Calculated properties

According to PBEsol on HSE06 geometries, an Y–vacancy defect pair (Y<sub>Hf</sub>–Vac<sub>O</sub>) in HfO<sub>2</sub> (Pca2<sub>1</sub>) (charge 0, spin 1/2, on the O site with 3 Hf at a mean 2.10 Å, about C1 symmetry, nucleus: Hf with 7 O at 2.04 to 2.26 Å, 3.51 Å from the atom with the most spin) (remark: hardly checked against measurements for such a metal; the electron may be partly the host's own; the orbital term is left out, and may be large; the isotropic part lacks core polarization) has an isotropic hyperfine coupling constant of ¹⁷⁷Hf of 23.2 MHz and a ¹⁷⁷Hf dipolar HFC A<sub>dip</sub> (A∥ = A<sub>iso</sub> + 2A_dip) of 0.61 MHz.